We ran HISS on Al3B2NAs4 in R3m, no. 160 (remark: doubtful) and found that its calculated electronic band gap is 0.44 eV.

We ran HSE03+SOC on TiTaNi2Al4 in Pmm2 (-1% uniaxial strain along [001]) and found that its calculated electronic band gap is 0.00 eV.